Compound	Space group	Case	Theory	Remark	Formation energy [eV/atom]
LiMn2Te4	Fd-3m, No. 227	spin-polarized, FM	GGA-PBE	-	-0.35
HfZrMo4N6	P312, No. 149	-	r2SCAN+SOC	doubtful: it includes the strain energy of another functional's geometry	-0.84